DFT results

1. LaPdPb (P-62m), r2SCAN-relaxed structure: LAK + Boltzmann transport with a constant mean free path (remark: the same calculation in r2SCAN missed its lab check; so anisotropic that a polycrystal's value can lie far from the mean) ordinary Hall coefficient R0 at 295 K in a weak field parallel to a (negative for electron-like carriers) 5.23 ×10⁻¹⁰ m³/C, normal Hall coefficient at 295 K in a weak magnetic field parallel to c (negative for n-type conduction) -23.5 ×10⁻¹⁰ m³/C, low-field ordinary Hall constant at 295 K, averaged over field directions (positive if hole-like) -4.33 ×10⁻¹⁰ m³/C
2. gas-phase dissociative ionization e⁻ + PdCl2(PMe3) → PdCl2 + PMe3⁺ + 2 e⁻: B2GP-PLYP-D3(BJ)//ωB97X-D3(BJ) (remark: not checked against measurements) thermochemical reaction threshold ΔE(0 K) 11.19 eV
3. V_N center near the BN (hexagonal)/WSe2 (monolayer) interface, 1.9 Å into the h-BN from interface 1, total charge +1, reaction: the N vacancy + H2 → 2 H on its cations: HISS + transition-state theory with a kT/h prefactor (remark: one path at one site in one model; an end point may not be fully relaxed; may include a change elsewhere in the stack; not checked against measurements) base-10 logarithm of the zero-point-corrected forward rate in s⁻¹ at 125 °C 10.2, base-10 logarithm of the zero-point-corrected forward rate in s⁻¹ at 400 °C 11.6, log10(k_reverse [s⁻¹]) at 125 °C, incl. ZPE -14.5, log10(k_reverse [s⁻¹]) at 400 °C, incl. ZPE -3.1
4. bare C54-TiSi2(001), reaction MoCl5 → MoCl4* + Cl* at a full inhibitor layer of acetylacetone (enol) (bound by Hacac → C5H7O2* + H*; 2.6 per nm²), 1.57 nm² cell, gas at 10 Pa: transition-state theory on r2SCAN+rVV10 (remark: not checked against measurements; an unconfirmed saddle; each molecule is taken to wait as the bound ion; other bonds change too; the inhibitors move aside, over an unknown barrier; the slab has a lower form; with estimated vibrations) lg(k_rev/s⁻¹), T = 400 °C 10.0